Simulation summary

compound  space group  system  method  remark  result
interstitial F at the asymmetric 70° grain boundary (10 -6 -4 1)/(8 -6 -2 -9) in hcp Ru  -  site ranked 1 of 79 from the most stable by a learned potential, 0.99 solute atoms per nm²  DFT (r2SCAN)  not checked against measurements; the solute changed the boundary's structure  segregation energy, E_seg = E(segregated) − E(most stable site in bulk Ru) -2.70 eV
TiSi2  Fddd  Li dissolved, Δμ_i ≤ 0 and vacancy E_f ≥ 0 as the only bounds on the rich limits, no limits from other compounds  PBEsol on r2SCAN geometries  the same calculation in r2SCAN missed its lab check  activation energy for Si-vacancy-mediated diffusion at equilibrium under Ti-rich conditions, referenced to the most stable site 2.54 eV; activation energy for Si-vacancy-mediated diffusion at equilibrium under Si-rich conditions, referenced to the most stable site 4.63 eV